- GaAlN₂ (space group R-3m), +2.4% uniaxial strain along [11-20]: PET-OMat-S (machine-learned potential) strain energy per atom 6.083 meV atom⁻¹, σ_uniaxial (tensile > 0) 8.686 GPa
- vanadium ditelluride (space group P-3m1), +1.2% shear strain between [1-100] and [0001]: LDA (remark: doubtful) strain energy per atom 0.234 meV atom⁻¹, shearing stress (τ) 0.315 GPa
- wurtzite cadmium(II) sulfide, +4.5% biaxial strain in the (0001) plane, other dimensions held: PBEsol strain energy per atom 38.30 meV atom⁻¹, direction-averaged in-plane stress σ_ip (positive for tension) 5.141 GPa
- AcKSe2 (space group R-3m), -3% biaxial strain in the (0001) plane, other dimensions held: r²SCAN+D3(BJ) strain energy per atom 18.52 meV atom⁻¹, direction-averaged in-plane stress σ_ip (positive for tension) -3.095 GPa
- MnPd2Pb (space group Fm-3m), +2.4% biaxial strain in the (001) plane: LAK (remark: doubtful) strain energy per atom 1.242 meV atom⁻¹
- BeAg₂GeTe₃Se (space group P1), +3% biaxial strain in the (001) plane: r²SCAN strain energy per atom 7.257 meV atom⁻¹, direction-averaged in-plane stress σ_ip (positive for tension) 1.376 GPa
- Co₄P₄SeS₃ (space group R3), +1.2% biaxial strain in the (10-10) plane: PBEsol strain energy per atom 4.252 meV atom⁻¹, direction-averaged in-plane stress σ_ip (positive for tension) 4.254 GPa
- tellurium dioxide (space group C2), -1.5% biaxial strain in the (100) plane: r²SCAN+SOC strain energy per atom 1.318 meV atom⁻¹, direction-averaged in-plane stress σ_ip (positive for tension) -0.889 GPa
- In2GaTe3 (space group P-3m1), -2% biaxial strain in the (0001) plane: vdW-DF2 (remark: doubtful) strain energy per atom 4.325 meV atom⁻¹
- AgCuSc₂Se₄ (space group I-42m), +0.75% uniaxial strain along [001]: PBEsol strain energy per atom 0.091 meV atom⁻¹, σ_uniaxial (tensile > 0) 0.158 GPa
- TaNi (space group P4/nmm), +1.5% biaxial strain in the (001) plane: EAM (force field) strain energy per atom 1.567 meV atom⁻¹, direction-averaged in-plane stress σ_ip (positive for tension) 1.166 GPa
- potassium cyanide (space group Pmmn), +6.75% shear strain between [001] and [100]: r²SCAN strain energy per atom 1.564 meV atom⁻¹, shearing stress (τ) 0.377 GPa